DFT results

* epsilon-titanium monoxide: r2SCAN+U mean Bader charge (Ti) 1.41 e, mean Bader charge (O) -1.41 e
* Sr2Ag4Zn [P21/m]: r²SCAN mean Bader charge (Sr) 1.38 e, mean Bader charge (Ag) -0.64 e, mean Bader charge (Zn) -0.21 e
* Ca3Ni2 [R-3]: r²SCAN mean Bader charge (Ca) 1.19 e, mean Bader charge (Ni) -1.76 e
* sanguite (potassium copper trichloride): r2SCAN+U+rVV10 mean Bader charge (K) 0.86 e, mean Bader charge (Cu) 1.00 e, mean Bader charge (Cl) -0.62 e
* Rh3Pd2B2 [C2/m]: r²SCAN mean Bader charge (Rh) -0.11 e, mean Bader charge (Pd) -0.06 e, mean Bader charge (B) 0.23 e
* Ba2TiTe4 [P21/m]: r2SCAN+rVV10 mean Bader charge (Ba) 1.44 e, mean Bader charge (Ti) 1.46 e, mean Bader charge (Te) -1.08 e
* ZnGeF4 [C2/c]: r2SCAN+rVV10 mean Bader charge (Zn) 1.52 e, mean Bader charge (Ge) 1.54 e, mean Bader charge (F) -0.76 e
* SrCoNpO5 [C2/c]: r2SCAN+U mean Bader charge (Sr) 1.67 e, mean Bader charge (Co) 1.38 e, mean Bader charge (Np) 2.83 e, mean Bader charge (O) -1.18 e